First-principles data

fluorinated (111)-oriented slab of bixbyite In2O3 with 3.4 × 10¹⁴ fluorine atoms per cm², reaction In* + 3 F* + 2 HI(g) → In vacancy + InFI2(g) + 2 HF(g) at a top In atom (originally bonded to 3 O and 3 F), 1.78 nm² cell
functional: RPBE//r2SCAN+rVV10
remark: r2SCAN+rVV10 missed its lab check on which materials etch
overall reaction energy, normalised to the number of atoms removed: 2.01 eV

fluorinated α-Al2O3(0001), with 15.3 F per nm², reaction Al* + 3 F* + Hacnac(g) → Al vacancy + AlF2(acnac)(g) + HF(g) (acnac = 4-iminopent-2-en-2-olate) at a top Al atom (originally bonded to 3 O and 3 F), 1.37 nm² cell
functional: HSE06-D3(BJ)//r2SCAN+rVV10
remark: r2SCAN+rVV10 missed its lab check on which materials etch
overall reaction energy, normalised to the number of atoms removed: 3.51 eV